DFT results

Calculations on a cobalt atom occupying a silicon lattice site in orthorhombic Si2CN4 (space group Aea2, No. 41) with DFT-r2SCAN yield a d_min(Co–N), q = 0 of 1.83 Å, a displacement of Co from the lattice site in charge state 0 of 0.09 Å, a d_min(Co–N), q = -1 of 1.85 Å, a displacement of Co from the lattice site in charge state -1 of 0.15 Å, a d_min(Co–N), q = -2 of 1.90 Å and a displacement of Co from the lattice site in charge state -2 of 0.21 Å.
With PBEsol on HSE06 geometries, we obtain for a carbon atom occupying a silicon lattice site adjacent to a sodium interstitial in quartz (SiO2) (space group P3221, No. 154) (charge 0, spin 1/2, about C1 symmetry, nucleus: Si with 4 O at 1.60 to 1.65 Å, 2.65 Å from the atom with the most spin) (remark: the isotropic part lacks core polarization) an isotropic HFCC of ²⁹Si of -20.3 MHz and a b(²⁹Si) (A∥ = a + 2b) of -2.17 MHz.
With ωB97M-V//ωB97X-D3(BJ), we obtain for BCl3(g) + Si(CH3)3(N(CH3)2)(g) → BCl2N(CH3)2(g) + SiCl(CH3)3(g) (remark: not checked against measurements) a 298 K activation enthalpy for the singlet channel measured from the separated-reactant asymptote of -4.6 kJ mol⁻¹.
Calculations on Os on Si's site in 4H-SiC (space group P63mc) (4H polytype, charge -1, spin 1/2, on the hexagonal site of Si, about Cs symmetry, nucleus: Si with 4 C at 1.85 to 1.90 Å, 3.09 Å from the atom with the most spin, mean of 2 alike) with DD-PBE0 on HSE06 geometries yield a Voronoi atomic spin population ρ of 0.044 electrons.
Calculations on the metal with the most spin at an O vacancy holding one H (charge 0; with one electron trapped on metals) in amorphous indium gallium zinc oxide with an atomic ratio of In:Ga:Zn = 10:1:1 with DFT-r2SCAN (remark: not checked against measurements; a learned potential made the glass; this method's Ga and In couplings were 30 to 70% too small in two measured radicals; the isotropic part lacks core polarization; such forms are almost never the stable ones; most sites may ionize in a larger cell; some sites have a separate and much higher structure than the next lower charge's) yield an a_iso(¹¹⁵In), mean of 6 In sites of 4519 MHz, a ¹¹⁵In contact hyperfine constant (min over sites where that atom is In, N = 6) of 1779 MHz, a Fermi-contact term of the ¹¹⁵In hyperfine interaction (highest value among 6 sites where that atom is In) of 6703 MHz and a scatter (1σ) of the isotropic ¹¹⁵In hyperfine coupling over 6 sites where that is In of 1892 MHz.
Calculations on an O vacancy near the interface of amorphous SiO2 on amorphous InGaZnO4 (model 2) (6.6 Å into the amorphous InGaZnO4 from interface 1) with DFT-r2SCAN (remark: one site in one model; shallow levels aren't counted; the defect moves or rebonds away from this site; a lower structure may be missing) yield a lowest-formation-energy charge state across the whole amorphous InGaZnO4 band gap of 2 e.
With RPBE//rev-vdW-DF2, we obtain for MoO(OH)Br2(ads) → MoO2Br2(ads) + H(ads) on tetragonal MoSi2(110) (Mo/Si termination) an activation energy (Ea) relative to the adsorbed reactant state of 0.81 eV.
With DD-PBE0 on HSE06 geometries, we obtain for an aluminum atom occupying a gallium lattice site adjacent to an iron atom occupying a gallium lattice site in GaN (charge 0, spin 5/2, about C1 symmetry, nucleus: Ga with 4 N at 1.94 to 1.95 Å, 3.18 Å from the atom with the most spin, the higher in isotropic coupling's size of 2 such) (remark: the isotropic part lacks core polarization) a Fermi contact term for ⁶⁹Ga of 7.28 MHz and a ⁶⁹Ga anisotropic hyperfine parameter b (A∥ = a + 2b) of 0.99 MHz.
Calculations on an F atom (bonded to Ga of the surface) of reacted ClF3 (split into Cl (on As), F (on As) and 2 × F (on Ga)) on bare GaAs(110) (coverage 0.74 per nm²) with r2SCAN on r2SCAN+rVV10 geometries (remark: other products may be lower) yield an atoms-in-molecules (AIM) charge on F in the ground state of -0.75 e, a Bader charge on F in the core-hole state, including the charge of the hole of -0.02 e and a number of electrons gained by the adsorbate on core-hole formation from Bader analysis, which overestimates the charge transfer of 0.20.
With DFT-HSE06, we obtain for C on O's site in bixbyite In2O3 (space group Ia-3) (charge +3, spin 1/2, about C1 symmetry, nucleus: O with 4 In at 2.16 to 2.24 Å, 3.35 Å from the atom with the most spin) (remark: this charge is never the stable one) an isotropic hyperfine interaction with the oxygen-17 nucleus of -52.8 MHz, an anisotropic part b of the ¹⁷O hyperfine interaction (A∥ = a_iso + 2b) of -8.09 MHz, a ¹⁷O CQ of 1.58 MHz, an asymmetry parameter η of 0.32, a Voronoi atomic spin population ρ of 0.061 electrons and an integrated s spin density inside the atomic PAW sphere of 0.006 electrons.
With LAK ΔSCF on r2SCAN geometries, we obtain for a Zn atom (with a share of the trapped electrons; neighbours O at 2.03, 2.03 and 2.10 Å; nearest metal Ga at 2.49 Å; 1.74 Å from the defect) at an O vacancy holding one H (charge -1; as H on metal; the missing O was bonded to 1 Ga and 2 Zn; nearest metals Ga at 1.6 Å, Zn at 1.7 Å, Zn at 2.3 Å, Zn at 3.1 Å and Zn at 3.2 Å) in amorphous indium gallium zinc oxide with an atomic ratio of In:Ga:Zn = 1:1:4 (remark: not checked against measurements; a learned potential made the glass; metals trap two of the electrons, and in HSE06 such forms are almost never as stable as charge +1; without the cell's charged background, about 0.2 eV higher per unit of positive charge) a Zn 2p XPS binding energy shift vs. the mean over Zn atoms in the defect-free film of -0.04 eV.
With PBEsol on r2SCAN geometries, we obtain for a cobalt interstitial in cubic NiSi2 (space group Fm-3m, No. 225) (remark: not checked against measurements; it pushes an atom of Ni off its site) a solution energy of Co relative to bulk Co of -0.08 eV.
With DFT-HSE06, we obtain for a scandium atom occupying a hafnium lattice site adjacent to a tantalum atom occupying a hafnium lattice site in monoclinic HfO2 (space group P21/c, No. 14) (charge -1, spin 1/2, about C1 symmetry, nucleus: Hf with 7 O at 2.05 to 2.25 Å, 3.44 Å from the atom with the most spin) (remark: hardly checked against measurements for such a metal; the isotropic part lacks core polarization) an isotropic hyperfine coupling constant of ¹⁷⁷Hf of 12.6 MHz and a dipolar ¹⁷⁷Hf hyperfine coupling constant T (A∥ = a_iso + 2T) of 0.29 MHz.
With r2SCAN-D4//ωB97X-D3(BJ), we obtain for the gas-phase abstraction Pt(CH3)3Cp + Cl → Pt(CH2)(CH3)2Cp + HCl (remark: the same calculation in ωB97M-V missed its lab check on transition metals' reaction enthalpies) a ΔH of reaction at 298 K of -32.7 kJ mol⁻¹.
With r2SCAN+rVV10, we obtain for a C atom (bonded to 3 H and Al; one of 2 alike) of intact adsorbed AlMe2(OiPr) on bare anatase TiO2(101) (coverage 0.86 per nm²) a d_min(C–H) of 1.09 Å, a maximum C–H bond length of 1.10 Å, a length of the C–Al bond of 1.96 Å and a height along the surface normal, measured from the adsorbate-free slab's topmost heavy atom of 2.8 Å.
With harmonic transition-state theory on rev-vdW-DF2, we obtain for the reaction CF3CHO* → CF3CO* + H* on Rh(100) (remark: this method missed its lab check on barriers) a 200 °C forward rate constant, log10(k/s⁻¹) of 12.8, a 300 °C forward rate constant, log10(k/s⁻¹) of 12.9, a 400 °C forward rate constant, log10(k/s⁻¹) of 12.9, a log10 kb (s⁻¹ per site, unit coverages) at 300 °C of 6.0 and a log10 of the reaction probability per gas-surface collision at 300 °C of 0.0.
Calculations on the reaction Ir(C2H4)2(Cp)* → Ir(C2H4)(Cp)* + C2H4* on Ir(211) precovered with 4.4 CO per nm² (surface cell area 1.82 nm²) with rev-vdW-DF2 (remark: this method missed its lab check on clean surfaces' barriers; the barrier may be far too high, as the path may not begin at the reactant's lowest pose; the clean surface was searched harder than the layer; the clean surface's cell may differ in width; the clean surface's value is doubtful) yield a difference in gas-referenced transition-state energy between the covered and clean surfaces (covered − clean) of 1.90 eV.
With LAK on r2SCAN geometries, we obtain for an In atom (bonded to 5 O; 3.41 Å from the defect) at an O vacancy (charge 0; the missing O was bonded to 1 In and 2 Zn; nearest metals In at 1.2 Å, Zn at 1.8 Å, Zn at 1.8 Å, In at 3.4 Å and Zn at 3.5 Å) in a-In-Zn-O (cation ratio In:Zn = 1:1) (remark: such values missed their lab check, which had only other elements; a learned potential made the glass) a ¹¹⁵In NQCC (C_Q) of -147 MHz.
Calculations on an O atom (bonded to 3 In and 1 Zn; 3.12 Å from the defect) at an O vacancy holding two H (charge +2; as one H on metal and a hydroxyl; the missing O was bonded to 4 Zn; nearest metals Zn at 1.9 Å, Zn at 1.9 Å, Zn at 2.0 Å, Zn at 2.0 Å and Ga at 3.6 Å) in amorphous indium gallium zinc oxide with an atomic ratio of In:Ga:Zn = 5:1:6 with LAK on r2SCAN geometries (remark: such values missed their lab check; a learned potential made the glass; the sign means little, as η is near 1) yield a ¹⁷O QCC (C_Q) of 1.86 MHz.
Calculations on substitutional Si on an Hf site near the amorphous HfO2/amorphous In3GaZn2O8 interface (d = 2.5 Å from interface 1 into a-HfO2, local coordination 8 × O) with DFT-HSE06 (remark: one site in one model; involves a charge at which the stack's own anions bond to each other; not converged with the cell's size; this method missed its lab check; includes rebonding) yield a configuration coordinate displacement ΔQ for the +2/0 transition of 17.9 amu^½ Å.
Calculations on the reaction Mo(CH2CHCH2)Cp(CO)2* → Mo(CH2CHCH)Cp(CO)2* + H* on Mo(110) precovered with 9.1 NH per nm² (surface cell area 1.75 nm²) with RPBE//rev-vdW-DF2 (remark: the layer has a lower arrangement that the search missed; the layer rearranges into a higher form than its reference, and a lower one may exist; the reactant is unbound in this method, so this means little) yield an activation energy (Ea) relative to the adsorbed reactant state of 1.10 eV.
With rev-vdW-DF2, we obtain for the reaction Co(tmeda)Cl2* → Co(tmeda)Cl* + Cl* on Si-terminated CoSi2(111) precovered with 5.4 CH3 per nm² (1.49 nm² cell, tmeda: tetramethylethylenediamine) (remark: this method missed its lab check on clean surfaces' barriers; the surface itself rearranges; the barrier may be too low, as DFT didn't follow the whole path; the clean surface was searched harder than the layer) a difference in gas-referenced transition-state energy between the covered and clean surfaces (covered − clean) of 0.18 eV.
With r2SCAN with HSE06 band edges, we obtain for Bi on B's site in Al7BN8 (space group Cm) (an ordered alloy) (remark: such peaks were too low in GaN) a PL peak position for radiative electron capture by the +1 charge state of 2.43 eV.
With RPBE//rev-vdW-DF2, we obtain for adsorbed SiF on tetragonal WSi2(112) (Si termination, 12.9 O/nm² preadsorbed) (surface cell area 1.24 nm²) (remark: the same calculation in rev-vdW-DF2 missed its lab check on clean surfaces; the surface itself rearranges; the layer rearranges into a higher form than its reference, and a lower one may exist; may include a further rebuilding of the surface) a formation energy taking HF(g), SiH4(g) and H2(g) as reference states of 0.38 eV and a ΔΔE_ads vs. clean surface (positive = weaker binding) of 1.24 eV.